gaseous Mo(CNMe), name: (methyl isocyanide)molybdenum by ωB97X-D3(BJ) (remark: a ground state's spin is unsure) => zero-point vibrational energy 1.259 eV, minimum harmonic frequency ω<sub>min</sub> 120 cm⁻¹, highest normal-mode frequency (harmonic) 3138 cm⁻¹
gaseous PhEt⁺, doublet, cation of: ethylbenzene by ωB97X-D3(BJ) => zero-point vibrational energy 4.249 eV
gaseous ZrCl2(NEtMe), name: dichloro(ethylmethylamido)zirconium by ωB97X-D3(BJ) => zero-point vibrational energy 3.079 eV
gaseous HfO(OH)2⁺, doublet, cation of: dihydroxooxohafnium by ωB97X-D3(BJ) => zero-point vibrational energy 0.766 eV, minimum harmonic frequency ω<sub>min</sub> 115 cm⁻¹, highest normal-mode frequency (harmonic) 3911 cm⁻¹
gaseous SnH(OMe)3, name: hydridotrimethoxotin by ωB97X-D3(BJ) => zero-point vibrational energy 3.604 eV
gaseous Rh(allyl)(CO)⁻, doublet, anion of: (allyl)(carbonyl)rhodium by ωB97X-D3(BJ) => zero-point vibrational energy 2.092 eV
gaseous InH2(NEt2)⁺, doublet, cation of: (diethylamido)dihydridoindium by ωB97X-D3(BJ) => zero-point vibrational energy 4.085 eV
gaseous AlH2(OSiMe3)⁺, doublet, cation of: dihydrido(trimethylsiloxo)aluminium by ωB97X-D3(BJ) => zero-point vibrational energy 3.459 eV